## bare Ir(111) surface, C atom (bonded to 3 H and C) of intact adsorbed BuSH, coverage 0.98 per nm²
RPBE ΔSCF on r²SCAN+rVV10 geometries results
remark: not checked against measurements
core-level C 1s binding-energy shift (relative to C bonded to 3 H and C in gaseous BuSH, after adding the adsorbate-free surface's work function): -0.97 eV

## clean NiSi(010) slab (Miller indices referred to the Pnma cell with b shortest), C atom (in C2H5; bonded to 3 H and C) of reacted AlEt3 (split into C4H10Al (on Ni) and C2H5 (on Si)), coverage 0.89 per nm²
RPBE ΔSCF on r²SCAN+rVV10 geometries results
remark: not checked against measurements; the thin slab distorts; the surface is metastable, as it has a lower form; other products may be lower
core-level C 1s binding-energy shift (relative to C bonded to 3 H and C in gaseous AlEt3, after adding the adsorbate-free surface's work function): -1.34 eV

## bare Ru(0001) surface, C atom (bonded to 3 H and O; one of 4 alike) of intact adsorbed Hf(OMe)4, coverage 0.99 per nm²
RPBE ΔSCF on r²SCAN+rVV10 geometries results
remark: not checked against measurements; the hole is probably overscreened in this small cell; a charge-transfer final state, so the main line may lie higher
core-level C 1s binding-energy shift (relative to C bonded to 3 H and O in gaseous Hf(OMe)4, after adding the adsorbate-free surface's work function): -0.33 eV

## F/Si(100)-(2×1) (1 ML, one F per dimer atom), C atom (in C4H10Ga; bonded to 2 H, C and Ga; one of 2 alike) of reacted GaEt3 (split into C4H10FGa (with F from the slab, with no bond to the surface) and C2H5 (on Si)), coverage 0.85 per nm²
PBEsol ΔSCF on r²SCAN+rVV10 geometries results
remark: not checked against measurements; other products may be lower
core-level C 1s binding-energy shift (relative to C bonded to 2 H, C and Ga in gaseous GaEt3): 0.17 eV

## TiO2(001) (anatase, hydroxylated, terminal OH at 4.7 nm⁻²), C atom (in C6H19N2Si, which has no bond to the surface; bonded to 3 H and N; C-N 1.46 Å) of reacted SiMe2(NMe2)2 (turned into C6H19N2Si (with H from the slab, with no bond to the surface)), coverage 0.78 per nm²
r²SCAN ΔSCF on r²SCAN+rVV10 geometries results
remark: not checked against measurements; the real surface's full reconstruction is left out; other products may be lower
C 1s binding energy shift relative to C bonded to 3 H and one N in gas-phase SiMe2(NMe2)2: 0.13 eV
initial-state shift ΔE_init(C 1s) relative to C bonded to 3 H and N in a free SiMe2(NMe2)2 molecule: 1.17 eV
final-state effect on the carbon 1s binding energy shift measured from C with 3 H and one N as bonded neighbours in Me2Si(NMe2)2 vapour: -1.04 eV

## pristine α-Al2O3(0001), C atom (bonded to 4 F) of intact adsorbed CF4, coverage 0.73 per nm²
HSE06 ΔSCF on r²SCAN+rVV10 geometries results
remark: not checked against measurements; less sure, as electrons probably drifted into a level that the hole pulls down
C 1s core-level shift with respect to C bound to 4 F atoms in gaseous CF4: -0.13 eV

## bare GaAs(110), C atom (in C3H9Si; bonded to 3 H and Si; one of 3 alike) of the adsorbed product of the step SiMe3(NMe2) → SiMe3* + NMe2*, coverage 0.74 per nm²
r²SCAN ΔSCF on r²SCAN+rVV10 geometries results
remark: not checked against measurements; the product may have lower forms
ΔBE(C 1s) vs. C bonded to 3 H and 1 Si in Me3SiNMe2(g): -0.72 eV
initial-state term of the carbon 1s core-level shift (CLS), taking carbon bonded to 3 H and Si in an isolated (CH₃)₃SiN(CH₃)₂ molecule as zero: 0.90 eV
screening part of the carbon 1s core-level shift measured from C with 3 H and one Si as bonded neighbours in SiMe3(NMe2) vapour: -1.62 eV

## bare monoclinic-phase HfO2 (001) substrate, C atom (bonded to H and 2 C; one of 3 alike) of intact adsorbed pyridine, coverage 0.95 per nm²
r²SCAN ΔSCF on r²SCAN+rVV10 geometries results
remark: not checked against measurements; the surface is metastable, as it has a lower form; a bond of the surface opens
core-level C 1s binding-energy shift (relative to C bonded to H and 2 C in gaseous pyridine, 1.39 and 1.39 Å from its heavy neighbours): 0.44 eV
initial-state part of the C 1s shift (relative to C bonded to H and 2 C in gaseous pyridine, 1.39 and 1.39 Å from its heavy neighbours): 1.55 eV
final-state (screening) part of the C 1s shift (relative to C bonded to H and 2 C in gaseous pyridine, 1.39 and 1.39 Å from its heavy neighbours): -1.11 eV

## amorphous Si2N2O with 1.7 NH2, 3.4 OH and 3.4 NH per nm², C atom (in C5HF6O2, which has no bond to the surface; bonded to O and 2 C; one of 2 alike) of reacted hexafluoroacetylacetone (enol) (split into C5HF6O2 (with no bond to the surface) and H (on N)), coverage 0.85 per nm²
PBEsol ΔSCF on r²SCAN+rVV10 geometries results
remark: not checked against measurements; one small patch, and a learned potential made the glass; the surface is metastable, as it has a lower form; other products may be lower
chemical shift in C 1s binding energy against C bonded to O and 2 C in gaseous 1,1,1,5,5,5-hexafluoro-2,4-pentanedione (bonds of 1.31, 1.36 and 1.52 Å to heavy atoms): -2.63 eV

## α-cristobalite SiO2(101) slab with single (Q3) silanols at a coverage of 4.9 nm⁻², C atom (in C4H12NOSi; bonded to 3 H and N; one of 2 alike) of the adsorbed product of the step O-SiMe2(NMe2)* + N2O → O-SiMe(NMe2)(OMe)* + N2 (earlier: SiMe2(NMe2)2 binds at O-H and loses NMe2 as HNMe2), coverage 0.61 per nm²
PBEsol ΔSCF on r²SCAN+rVV10 geometries results
remark: not checked against measurements; the product may have lower forms
C 1s binding energy shift relative to C bonded to 3 H and one N in gas-phase SiMe2(NMe2)2: 0.34 eV

## bare Mo(110) surface, C atom (bonded to 2 C, and to 3 Mo of the surface; one of 2 alike) of intact adsorbed 3-hexyne, coverage 0.89 per nm²
RPBE ΔSCF on r²SCAN+rVV10 geometries results
remark: not checked against measurements
core-level C 1s binding-energy shift (relative to C bonded to 2 C in gaseous hexyne, after adding the adsorbate-free surface's work function): -1.36 eV

## 4H-silicon carbide, O_i-O_i associate, 4H polytype, charge 0, on the C site with 4 Si at 1.88 to 1.90 Å, atom: C with 2 O at 1.40 to 1.42 Å and 2 Si at 1.85 Å, 1.4 Å from the defect
r²SCAN ΔSCF results
remark: such values missed their lab check
ΔEB(C 1s) relative to the same site in the perfect lattice: 3.23 eV
C 1s binding energy minus its site-averaged value in the defect-free lattice: 3.21 eV
C 1s BE shift due to initial-state effects, relative to the same lattice site in the pristine bulk: 2.69 eV
screening contribution to the C 1s binding-energy shift with respect to the corresponding site in the pristine crystal: 0.54 eV